DFT results

ZrO2 (P42/nmc), (100) surface, 3.6 Å film by PBEsol => mean nearest-neighbour (NN) spacing 1.981 angstrom, slab thickness between the outermost nuclei 1.886 angstrom, shortest interatomic distance 1.981 angstrom